DFT results

According to vdW-DF2, hexagonal CdAg3 (#194) has an E_f of -0.01 eV per atom. At the r2SCAN meta-GGA level, monoclinic LaZnSi2 (#11) (+0.75% [100] uniaxial strain) shows a DOS near E_F (about ±0.2 eV) of 0.327 states/eV per atom, an E(ε) − E(0) of 0.220 meV atom⁻¹ and a uniaxial stress (tension positive) of 0.592 GPa. According to GGA-PBEsol, cubic SrCaFeH6 (#216) has a B_0 of 59 GPa. According to HSE06 hybrid DFT, orthorhombic Hf6Co4Cu5Au (#38) (-1.6% [001] uniaxial strain) has a DOS near E_F (about ±0.4 eV) of 0.419 states/eV per atom, an E(ε) − E(0) of 2.201 meV atom⁻¹ and a uniaxial stress (tension positive) of -2.631 GPa. According to rMS-RPBEl, orthorhombic YAg4In (#65) (remark: doubtful: it includes the strain energy of another functional's geometry) has an E_f of -0.24 eV per atom. At the PET-OMAD-S (machine-learned potential) level, tetragonal Pb2Cd2SnS5 (#107) (under biaxial strain of -1% in the (110) plane) shows a V/N of 22.7 Å³/atom. At the GGA-PBEsol level, monoclinic Mn3Fe4Co (#10) shows a calculated band-gap energy of 0.00 eV. According to GGA-PBEsol, tetragonal Fe5CoPd2Ni2 (#123) (under biaxial strain of -2% in the (001) plane) has a perpendicular strain ε_⊥ along the (001) normal of 2.680 %. At the HSE06 hybrid DFT level, La2ScInO6 (P21/c) (at 3 GPa) shows a unit-cell parameter a of 8.121 Å, a unit-cell parameter b of 5.656 Å, a unit-cell parameter c of 5.829 Å, a volumetric mass density of 6.618 g/cm3, an average distance from each atom to its closest neighbor of 2.158 Å and a shortest center-to-vertex distance in the La coordination polyhedron of 2.364 Å. At the GGA-PBEsol level, hexagonal Zr3PtNiMnAl3 (#174) shows a B_0 of 153 GPa. At the SevenNet-l3i5 (machine-learned potential) level, rhombohedral W2CoAl3 (#166) shows a polycrystalline shear modulus in the Voigt-Reuss-Hill approximation of 92.88 GPa, a Young's modulus (Voigt–Reuss–Hill average) of 247.6 GPa, a single-crystal elastic constant C11 of 347.0 GPa, a single-crystal elastic constant C12 of 187.0 GPa, a single-crystal elastic constant C13 of 174.5 GPa and a single-crystal elastic constant C33 of 472.6 GPa. At the GGA-PBEsol level, IrPt2AgO6 (R3) shows a V/N of 11.7 Å³/atom. At the HSEsol level, orthorhombic chromium thiochloride (CrSCl) (#59) shows a net magnetic moment μ of 1.00 μ_B/atom. According to OFR2, Sc3Ni2Ag (P4/mmm) (+2.4% biaxial strain in the (100) plane) has a DOS near E_F (about ±0.2 eV) of 0.743 states/eV per atom. At the HSE06+D3(BJ) level, trigonal InGa7Te2Se6 (#156) (at p = 6 GPa) shows a calculated minimum vertical band gap of 0.900 eV. According to GGA-PBEsol, orthorhombic In3GaAs2Sb2 (#25) has a volumetric mass density of 5.614 g/cm3, an average distance from each atom to its closest neighbor of 2.658 Å, a unit-cell parameter a of 4.376 Å, a unit-cell parameter b of 4.391 Å, a unit-cell parameter c of 12.43 Å and an average nearest-neighbor distance at the 4-coordinate Ga site of 2.600 Å.